Simulation summary

Task: estimate the r²SCAN+rVV10 result for the removal of one surface atom as H2O(g) on HBr-treated MoO3(010) (alpha phase, bare before treatment, 3.1 molecules adsorbed per nm²) (1.29 nm² cell) (remark: not checked against measurements; a rebuilt layer, which a real surface needn't reach; an upper bound; the slab may be too thin).
Answer: lowest-energy removal cost among the sites examined, any ligands taken off the surface 1.49 eV

Q: What does rev-vdW-DF2//r²SCAN+rVV10 give for the removal of one surface atom as AsH3(g) on initially bare GaAs(110), after adsorbing 17.7 H per nm² (1.35 nm² cell) (remark: not checked against measurements; a rebuilt layer, which a real surface needn't reach; an upper bound)?
A: The lowest-energy removal cost among the sites examined, any ligands taken off the surface is 0.18 eV.

Task: estimate the rev-vdW-DF2//r²SCAN+rVV10 result for the removal of one surface atom as CBr4(g) on initially bare 4H-SiC(11-20), after adsorbing 7.5 Br per nm² (1.07 nm² cell) (remark: not checked against measurements; an upper bound).
Answer: lowest-energy removal cost among the sites examined, any ligands taken off the surface 6.89 eV

Q: What does r²SCAN+rVV10 give for the removal of one surface atom as GeBr(g) on germanium (100)-(2×1) with a single hydrogen on each dimer atom, after 0.8 H per nm² are replaced by bromine (1.28 nm² cell) (remark: not checked against measurements; an upper bound)?
A: The lowest-energy removal cost among the sites examined, any ligands taken off the surface is 5.16 eV.